Simulation summary

| compound | space group | system | theory | remark | result |
|---|---|---|---|---|---|
| a bilayer of SnSSe (Se-Sn-S from the bottom) on PtSe2 sliding from AbC AbC to AbC BcA stacking | - | sites lettered from the bottom, anions in capitals, strained to a common lattice | r²SCAN+rVV10 | not checked against measurements | interlayer binding energy (in AbC BcA stacking) 18.41 meV/Å²; E_b for sliding from AbC BcA stacking 23.69 meV per unit cell; sliding barrier per area (out of AbC BcA stacking) 1.987 meV/Å²; sliding energy barrier from AbC AbC stacking 15.05 meV per unit cell; peak interlayer shear stress (out of AbC BcA stacking) 435 MPa |
| Zn,W-codoped polar orthorhombic Hf0.5Zr0.5O2 (Pca2₁) with 3.12% Zn and 3.12% W on the cation sites | - | stress-free, one quasi-random Hf15Zr15ZnWO64 cell, uniform polarization reversal with the polar and spacer layers swapping roles | r²SCAN+rVV10 | another path to the same state is lower | saddle-point volume per cation site 35.63 Å3; theoretical E_g (at the transition state) 3.20 eV |
| polar orthorhombic (Pca21) Hf0.5Zr0.5O2 with Tb on 6.25% of the cation sites and compensating vacancies on 1.56% of the O sites | - | stress-free, one quasi-random Hf15Zr15Tb2O63 cell, uniform polarization reversal through the tetragonal structure | r²SCAN+rVV10 | 4f levels left out | saddle-point volume per cation site 33.90 Å3; theoretical E_g (at the transition state) 4.15 eV |
| reaction Rh(acac)(cod)* + O* → Rh(acac)* + cyclo[CH(O)CH2CH2CHCHCH2CH2CH]* on Rh(211) precovered with 7.9 O per nm² | - | 1.78 nm² cell, acac: acetylacetonate, cod: 1,5-cyclooctadiene | harmonic transition-state theory on RPBE//rev-vdW-DF2 | the surface itself rearranges; the layer rearranges into a higher form than its reference, and a lower one may exist; the barrier may be too high, as the path starts above the reactants' lowest state; the barrier may be too low, as DFT didn't follow the whole path; a lower path may have been missed; DFT didn't follow the whole path; may be too fast, as any rise to the separated fragments isn't counted | log10 of the forward reaction rate per site in s⁻¹ at unit coverages and 200 °C -37.5; log10 of the forward reaction rate per site in s⁻¹ at unit coverages and 300 °C -28.6; log10 of the forward reaction rate per site in s⁻¹ at unit coverages and 400 °C -22.4 |
| zinc-blende GaAs | F-43m | Be on Ga's site next to a vacancy of As, in its lowest form at each charge | DFT-r2SCAN | - | charge-state transition level (+2/0) referenced to the VBM 0.06 eV; pressure coefficient of the energy separation from the VBM up to the (+2/0) level -92 meV/GPa; d[E_C − ε(+2/0)]/dP 203 meV/GPa |
| second transition state in the aqueous cleavage of the Si-C bond of Si(OH)F2-CH3 (a cluster model of a low-k organosilicate) by HF with H3O⁺ | - | 3 further explicit waters, etchant at 1 mol/L, its parts already together, associative path; at this point: Si-O forms, Si-C breaks and H transfer | B3LYP-D4/C-PCM | - | length of the Si–C bond to the leaving group 2.022 angstrom; magnitude of the imaginary vibrational frequency 1132 cm^-1; Si-O distance (forming bond) 3.079 angstrom; angle of the bond being formed to the leaving-group bond 58 deg |
| hydrogen loss from adsorbed CH3CH(CH3)OH (CH3CH(CH3)OH* → CH3C(CH3)OH* + H*) on the Ru(0001) slab carrying 1.9 preadsorbed C5H4Me groups per nm² | - | 1.59 nm² cell | rev-vdW-DF2 | this method missed its lab check on clean surfaces' barriers | activation energy from the adsorbed reactant 0.94 eV |
| fluorinated wurtzite ZnO(10-10) (F coverage 11.9 nm⁻²) | - | O atom (bonded to C, and to Zn of the surface) of intact adsorbed HCOOH, coverage 0.75 per nm² | PBEsol ΔSCF on r²SCAN+rVV10 geometries | its lab check passed, but had no case like this; the surface is metastable, as it has a lower form; at best metastable, as a reacted form is lower | O 1s binding energy (referenced to the vacuum level of the adsorbate-free surface, calibrated to one measured line) 539.09 eV; oxygen 1s core-electron binding energy shift (ΔCEBE) from the same level in the substrate 1.90 eV |
| bare NiSi(010), in the setting Pnma, whose b is the shortest axis | - | N atom (bonded to 2 C and Hf; one of 2 alike) of intact adsorbed Hf(NMe2)4, coverage 0.44 per nm² | r²SCAN ΔSCF on r²SCAN+rVV10 geometries | not checked against measurements; the thin slab distorts; the surface is metastable, as it has a lower form; partly dissociated, with a bond stretched by over 18% | N 1s core-level shift relative to N bonded to 2 C and Hf in gas-phase Hf(NMe2)4 (adsorbate-free surface's work function added) -0.22 eV; initial-state term of the nitrogen 1s core-level shift (CLS) after adding the adsorbate-free surface's work function, taking nitrogen bonded to 2 C and Hf in an isolated Hf[N(CH₃)₂]₄ molecule as zero 1.63 eV; final-state (screening) part of the N 1s shift (relative to N bonded to 2 C and Hf in gaseous Hf(NMe2)4, after adding the adsorbate-free surface's work function) -1.85 eV |
| clean (10-10)-oriented GaN surface | - | C atom (bonded to 3 F and C; one of 2 alike) of intact adsorbed hexafluoroacetylacetone (enol), coverage 1.01 per nm² | r²SCAN ΔSCF on r²SCAN+rVV10 geometries | not checked against measurements; at best metastable, as a reacted form is lower | initial-state part of the C 1s shift (relative to C bonded to 3 F and C in gaseous Hhfac, a mean over 2 such atoms) -0.63 eV |
| indium zinc oxide (amorphous, 5 In per 1 Zn) | - | Zn atom (bonded to 4 O; 3.72 Å from the defect) at interstitial H (charge -1; as H on metal; nearest metals In at 1.8 Å, In at 2.3 Å, In at 2.5 Å, In at 3.1 Å and In at 3.1 Å) | LAK on r²SCAN geometries | such values missed their lab check; a learned potential made the glass; usually not the lowest form at this charge; includes a lasting rearrangement of the glass | electric quadrupole interaction constant C_Q(⁶⁷Zn) 18.5 MHz |
| Ge-doped BP (F-43m, 6.7×10²⁰ cm⁻³, 1.56% of P sites substituted) | - | periodic array of neutral dopants, at the undoped r2SCAN lattice | DFT-r2SCAN | not checked against measurements | spin-orbit correction to the Fermi level's depth below the valence band maximum of the undoped host with rigid bands at the same hole density 0.013 eV |
| Ga–N bond cleavage in GaCl2(H2O)-NHGa(OH)2(H2O) (a cluster model of GaN) by OH⁻ in aqueous solution | - | 3 further explicit waters, etchant at 1 mol/L, hydrolysis | r²SCAN-D4/SMD//B3LYP-D4 | this method missed its lab check; includes the metal's uptake of water; the metal may hold too few waters; forms with a further bridge, which can be much lower, were left out | free energy of the pre-reaction complex with respect to the isolated reactants at 25 °C -61.2 kJ/mol; G(TS) − ΣG(isolated reactants) for Ga–N bond cleavage at 25 °C -3.2 kJ/mol; Gibbs free energy of the product complex relative to the separated reactants at 25 °C -73.5 kJ/mol |
| bare Ir(111) surface | - | ordered monolayer of the phosphonic acid C2H7O3P (R-PO(OH)2 → RPO3H* + ½ H2, R = ethyl), 3.93 molecules per nm², 1 per cell | rev-vdW-DF2 | this kind of calculation missed its lab check; such changes were mostly too negative | WF shift vs. uncoated substrate -2.05 eV |
| SiO2-capped Si0.75Ge0.25(001) pseudomorphically strained to silicon | - | Ge atom (bonded to 3 Si at 2.38 to 2.41 Å and 1 Ge at 2.43 Å; 4.8 Å from the defect's centre; 6.2 Å into the Si0.75Ge0.25 from the interface) at interstitial H (charge -1; 8.7 Å into the Si0.75Ge0.25 from the interface) in a stack | r²SCAN ΔSCF on HSE06 geometries | atoms' shifts narrowly missed their lab check; one small model of the interface; the alloy is an ordered stand-in | Ge 2p core-level shift relative to the same atom in the defect-free structure -0.38 eV |
| monoclinic HfO2 | P21/c | Nb on Hf's site next to a vacancy of O, charge -2, spin 1/2, on the O site with 4 Hf at a mean 2.20 Å, about C1 symmetry, nucleus: Hf with 6 O at 2.07 to 2.26 Å, 3.14 Å from the atom with the most spin | r²SCAN on HSE06 geometries | - | Voronoi spin population of the atom 0.007 electrons |
| TiN(111)/orthorhombic Hf0.5Zr0.5O2/TiN(111) stack | - | Zr atom (bonded to 4 O at 2.08 to 2.23 Å, 1 H at 2.17 Å and 1 Ti at 3.06 Å; bonded to the added H; 2.8 Å into the orthorhombic Hf0.5Zr0.5O2 from the electrode's outer plane that the polarization points towards) at interstitial H (1.8 Å into the orthorhombic Hf0.5Zr0.5O2 from the electrode's outer plane that the polarization points towards) in a stack | LAK ΔSCF on r²SCAN geometries | atoms' shifts narrowly missed their lab check; one small model of the interface; the stack's own moments are left out; a final state screened by an electron from the metal, up to 1 eV under the poorly screened one; the oxide's binding energies are probably too high | Fermi-referenced Zr 3d binding energy of the solid minus the vacuum-referenced value for ZrF4 gas -10.06 eV |
| monoclinic Ga2O3 | - | Ga vacancy defect paired with a Mg atom occupying a Ga lattice site, on the Ga site with 4 O neighbours at a mean 1.84 Å and the Ga site with 6 O neighbours at a mean 2.00 Å, net spin 2 μB at charge -2 and 1 μB at charge -3, in a metastable form at charge -2 | DFT-r2SCAN | the pair isn't bound at some charges; an unsure charge correction; its two charges lie on unlike sites; this method missed its lab check | charge-state transition level (−2/−3) referenced to the VBM 1.12 eV; charge-state transition level (−2/−3) under the CBM 1.90 eV |
| short-circuited TiN(111)/Pca2_1-Hf0.5Zr0.5O2(001)/TiN(111) heterostructure with each electrode terminated by its Ti plane | - | 8 cation planes thick, ordered alloy, rock-salt TiN strained to fit the film, abrupt single-domain model, polarization counted from cubic fluorite, with 1/2 O added for each outermost cation at its top interface, polarized away from the top interface | TASK on r²SCAN+rVV10 geometries | not checked against measurements; the film became distorted at an interface | E_⊥ in the film (normal to the film plane, negative if opposing P) -2.3 MV/cm |
| rutile GeO2 | P4_2/mnm | O vacancy defect paired with a Si atom occupying a Ge lattice site, charge +1, spin 1/2, about C2v symmetry, nucleus: O with 3 Ge at 1.88 to 1.90 Å, 1.88 Å from the atom with the most spin, mean of 2 alike | DD-PBE0 on HSE06 geometries | this charge is never the stable one | isotropic hyperfine interaction with the oxygen-17 nucleus -25.1 MHz; ¹⁷O dipolar hyperfine coupling T (A∥ = a_iso + 2T) -4.09 MHz; ¹⁷O C_Q 8.35 MHz; Voronoi spin population of the atom 0.026 electrons |
| MgO | Fm-3m | Ga on Mg's site next to a vacancy of O, in its lowest form at each charge | DFT-HSE06 | not checked against measurements | charge-state transition level (0/−1) referenced to the VBM 5.86 eV; pressure coefficient of the energy separation from the VBM up to the (0/-1) level 47 meV/GPa; d[E_C − ε(0/-1)]/dP 18 meV/GPa |
| Si2N2O | Cmc21 | Pd migration by the interstitial mechanism, path: the lowest for long-range travel along one line, charge +1 | DFT-HSE06 | a rival form or path lies close; the supercell may bias an open shell's anisotropy; not checked against measurements | lowest principal value of the migration dipole tensor, P_saddle − ⟨P_ground⟩ with the ground state averaged over its orientations (positive when it dilates the lattice) 1.7 eV; second-largest eigenvalue of the migration dipole tensor P_sad − ⟨P_gs⟩, ground state averaged over its orientations, positive sign for dilation 2.6 eV; maximum eigenvalue of the elastic dipole difference P_saddle − ⟨P_gs⟩, with ⟨ ⟩ the average over orientations (positive = expansive) 7.6 eV |
| indium zinc oxide (amorphous, 2 In per 1 Zn) | - | O atom (bonded to 2 In and 2 Zn; 3.63 Å from the defect) at interstitial H (charge -1; as a hydroxyl; nearest metals In at 2.4 Å, In at 2.5 Å, In at 2.6 Å, Zn at 2.6 Å and In at 2.9 Å) | LAK on r²SCAN geometries | such values missed their lab check; a learned potential made the glass; the structure isn't a minimum in HSE06; it may ionize in a larger cell; metals trap two of the electrons, and in HSE06 such forms are almost never as stable as charge +1; includes a lasting rearrangement of the glass | ¹⁷O QCC (C_Q) -2.05 MHz |
| the reaction Ni(CH2CHCH2)* → Ni* + CH2CHCH2* on Ni(111) | - | - | harmonic transition-state theory on optB88-vdW//rev-vdW-DF2 | the same calculation in rev-vdW-DF2 missed its lab check on barriers | log₁₀ of the forward rate constant k_f (s⁻¹) at 200 °C 7.4; log₁₀ of the forward rate constant k_f (s⁻¹) at 300 °C 8.2; log₁₀ of the forward rate constant k_f (s⁻¹) at 400 °C 8.7; log10 of the site-normalized backward rate constant in s⁻¹ at unit coverages, 300 °C 10.7 |